Calculated properties

We ran PBEsol+DMFT on AlCo₂Ga₂ (P3̄m1) and found that its max. long-lived d moment (PM state) is 0.205 μB, its highest instantaneous on-site magnetic moment of the d electrons is 1.359 μB and its m*/m_band is 1.400. We ran mBJ on Rb3KCu2P2 (Pm) (remark: doubtful) and found that its harmonic mean of the directional hole effective masses is 2.820 mₑ. When Hg₂Sn₂Sr (P2₁/m) is calculated with HSE06, the formation energy from the elements is -0.34 eV/atom. We ran r²SCAN on CaGeO₆Se (P312) and found that its cell length a is 4.881 angstrom, its unit-cell parameter c is 5.090 angstrom, its ρ is 4.549 g/cm3 and its average nearest-neighbor distance is 1.880 angstrom. When Mg₅S₄Te (I4̄) is calculated with r²SCAN, the formation energy from the elements is -1.51 eV/atom. We ran PBEsol on BaHg₄Sr₂ (Immm) (-3% isotropic strain within the (001) plane) and found that its mean atomic volume is 30.6 A^3/atom. We ran TASK on Cl₂PtS (P1̄) (+2.4% isotropic strain within the (100) plane) and found that its computed E_g is 2.30 eV. When Ag4IrNiAl6 (P4mm) is calculated with MS-B86bl, the DOS near E_F (about ±0.4 eV) is 0.313 states/eV per atom.